Simulation summary

[PET-OMat-S (machine-learned potential)] BaRhSO6 in P312, +2.25% shear strain between [0001] and [11-20]: E_strained − E_unstrained = 0.602 meV per atom, σ_shear = 0.649 GPa